Crystal  Space group  System  Theory  Remark  Heat of formation [eV/atom]
Ti2WZn  Fm-3m  -  rev-vdW-DF2  doubtful: it includes the strain energy of another functional's geometry  -0.07
W3Te5S  Cm  -  r2SCAN  doubtful: it includes the strain energy of another functional's geometry  -0.19
CsEuS2  P63/mmc  -  SevenNet-l3i5 (machine-learned potential)  -  -1.53
MoAl  Cmmm  -  PET-OMAD-S (machine-learned potential)  -  -0.13
La3TeS2  P-3m1  -  HSE06  -  -2.16
MgScB4  Pmmm  1 + 1 superlattice  HSE06  doubtful: it includes the strain energy of another functional's geometry  -0.53
CaAgSCl  R-3m  -  LDA  -  -1.59
ZrAlC  P4/nmm  -  WC  doubtful: it includes the strain energy of another functional's geometry  -0.59
Pb2Ge3  R-3m  -  HSE06  doubtful: it includes the strain energy of another functional's geometry  0.24
GaAl6P7  R3m  -  PET-OMat-S (machine-learned potential)  -  -0.60
Li2SnF6  P-31m  -  revTPSS  -  -2.76
ZnYSn2  I4/mmm  -  r²SCAN+D3(BJ)+SOC  -  -0.45
Rb3Cu2I5  Immm  -  MACE-MPA-0 (machine-learned potential)  -  -1.03
Tl3BiS4  I4/mmm  -  HSE06  -  -0.22
Pb3ZnS4  P4/mmm  -  PBEsol  -  -0.47
In2SnGeTe4  P2/m  -  HSE06  -  -0.22
Y4Ru3Pd  P4/mmm  -  PBEsol  -  -0.43
LaTiPd2Zn  I-4m2  -  r2SCAN  -  -0.57
In3Ga2Bi5  R3m  -  PET-OMAD-S (machine-learned potential)  -  0.07
PdNiGa  P4/nmm  -  PBEsol  -  -0.47
PtSiO3  C2/m  -  rVV10  -  -1.65
Cd2SiO4  I-42d  -  HSE06  -  -1.91
Zn3Te2O  Cmc21  -  r²SCAN-L  doubtful: it includes the strain energy of another functional's geometry  -0.77
Mo4InB2P  P-6m2  -  r²SCAN+D3(BJ)+SOC  -  -0.34
Zr3ZnGa3Ge2  P-62m  -  LDA  doubtful: it includes the strain energy of another functional's geometry  -0.50
MgLaCuZn  F-43m  -  WC  -  -0.22
Sr2Ir2ZnCd3  Pm  -  MACE-MPA-0 (machine-learned potential)  -  -0.16
Au2In3Sn  R3m  -  TPSS  doubtful: it includes the strain energy of another functional's geometry  -0.17
TiAl7  Fm-3m  -  PET-OMat-S (machine-learned potential)  -  -0.16
MgPd2Ga  P4/mmm  -  SevenNet-l3i5 (machine-learned potential)  -  -0.72
CaSnSe2  R-3m  -  PET-OMAD-S (machine-learned potential)  -  -1.20
BeAg2GeTe4  I-42m  -  PBEsol  -  -0.06